First-principles data

Q: What does r2SCAN+rVV10 give for Te substituting for Se in HfSSe (P-6m2) (1 in 8) (remark: doubtful: the average over energy may be far from the value at the Fermi level itself, and can even change the other way)?
A: The DOS near EF (about ±0.4 eV) is 0.170 states/eV per atom.

Q: What does GGA-PBE give for a neutral Te antisite on the Ni site (Te_Ni) in 1T-NiTe2 (27-atom supercell)?
A: The DOS near EF (about ±0.4 eV) is 0.544 states/eV per atom.

Q: What does LDA give for the neutral Sn vacancy (V_Sn) in D019 Ti3Sn (24-atom supercell) (remark: doubtful: the average over energy may be far from the value at the Fermi level itself, and can even change the other way)?
A: The DOS near EF (about ±0.4 eV) is 1.269 states/eV per atom.

Q: What does RPBE give for TaWTe4 (No. 187)?
A: The DOS near EF (about ±0.4 eV) is 0.434 states/eV per atom.